Computed values

| Compound | Symmetry | System | measured | Functional | Result |
|---|---|---|---|---|---|
| Cu9O2 | C2/m | - | - | SCAN | density 7.90 g/cm³; states at Fermi level 0.25 per eV per atom |
| NbHg3Mg8Te12 | P1, no. 1 | - | - | r2SCAN+rVV10 | density 4.96 g/cm³; energy above competing phases 122 meV/atom; cohesive energy 2.89 eV/atom |
| AlAgTe2 | Ibam, no. 72 | NM calculation | - | r2SCAN+rVV10 | density 5.57 g/cm³; cohesive energy 3.32 eV/atom |
| PtBaSb | P63/mmc, no. 194 | - | - | DFT (r2SCAN) | density 8.41 g/cm³; energy above competing phases 7 meV/atom; cohesive energy 4.51 eV/atom; states at Fermi level 0.88 per eV per atom |
| Ti2Sc2KB6O2 | P-3m1, no. 164 | - | - | DFT (r2SCAN) | density 3.96 g/cm³; energy above competing phases 98 meV/atom; cohesive energy 6.26 eV/atom; states at Fermi level 0.30 per eV per atom |
| Sc3TlS5 | P21/m, no. 11 | - | - | r2SCAN+rVV10 | density 4.05 g/cm³; energy above competing phases 5 meV/atom; cohesive energy 5.32 eV/atom |
| Hf2Al4C5 | R-3m | - | - | DFT (r2SCAN) | density 6.71 g/cm³; energy above competing phases 19 meV/atom; cohesive energy 6.45 eV/atom; states at Fermi level 0.16 per eV per atom |
| MgGeP2 | Pca21, no. 29 | - | MgGeP2 (sphalerite, F-43m): density 2.92 g/cm³ (298 K, X-ray) | DFT (r2SCAN) | density 2.99 g/cm³; energy above competing phases 6 meV/atom; cohesive energy 3.49 eV/atom |
| Be2Cd5O7 | Cc, no. 9 | - | - | DFT (r2SCAN) | density 6.48 g/cm³; energy above competing phases 109 meV/atom; cohesive energy 3.98 eV/atom |
| In2Ta5C4 | P-3m1, no. 164 | NM calculation | - | DFT (r2SCAN) | density 12.80 g/cm³; cohesive energy 7.31 eV/atom; states at Fermi level 0.534 per eV per atom |
| Sn2CdAs2 | R-3m, no. 166 | - | - | r2SCAN+rVV10 | density 6.85 g/cm³; energy above competing phases 40 meV/atom; cohesive energy 2.98 eV/atom; states at Fermi level 0.26 per eV per atom |
| CeNbRu2 | P4/mmm | - | - | DFT (r2SCAN) | density 10.09 g/cm³; energy above competing phases 98 meV/atom; cohesive energy 6.06 eV/atom; states at Fermi level 1.17 per eV per atom |
| VFeO4 | P3121, no. 152 | - | VFeO4 (P-1): density 3.68 g/cm³ | r2SCAN+U | density 2.89 g/cm³ |
| Pt9Si2As6 | Fm-3m, no. 225 | - | - | r2SCAN+rVV10 | density 11.65 g/cm³; energy above competing phases 239 meV/atom; cohesive energy 5.24 eV/atom; states at Fermi level 0.49 per eV per atom |
| Al2Co3Fe | P4/mmm, no. 123 | - | - | DFT (r2SCAN) | density 6.95 g/cm³; energy above competing phases 22 meV/atom; cohesive energy 4.76 eV/atom; states at Fermi level 0.22 per eV per atom |
| CuP15 | P-1, no. 2 | - | - | DFT (r2SCAN) | density 2.49 g/cm³; cohesive energy 3.47 eV/atom |